Computed values

Within hybrid DFT (HSE06), In4SiS3 (Pmmm) is found to have a theoretical band gap Eg of 0.00 eV. Within PET-OMat-S (machine-learned potential), TaTiW2 (P42/mmc) is found to have a transverse sound velocity vt of the polycrystalline aggregate of 1.566 km/s and a Debye temperature from elastic constants of 207.4 K. Ba4PbSeI2 (P2/m) was studied in PET-OMat-S+D3(BJ) (machine-learned potential), where its enthalpy of formation equals -1.51 eV/atom. Within GW (G0W0@PBEsol), Sr2GeF8 (C2/m) is found to have a theoretical min. direct gap of 9.468 eV. Within DFT (r2SCAN), Ti3C2N (Immm) (at 9 GPa) is found to have a theoretical band gap Eg of 0.00 eV. When Na2O (Fm-3m) is measured, the formation enthalpy is -415.2 kJ/mol (298 K). sodium monoxide (R-3m) was studied in DFT (PBEsol), where its enthalpy of formation equals -1.13 eV/atom. Within rSCAN, Cs2YScS4 (P-3m1) (remark: doubtful: it includes the strain energy of another functional's geometry) is found to have an enthalpy of formation of -2.05 eV/atom. BaSr2Hg4 (Immm) (-4.5% biaxial strain in the (001) plane, other dimensions held) was studied in hybrid DFT (HSE06), where its density of states within about 0.2 eV of the Fermi energy equals 0.618 states/eV per atom, its E_strain equals 26.75 meV per atom and its mean biaxial stress (tension positive) equals -3.118 GPa.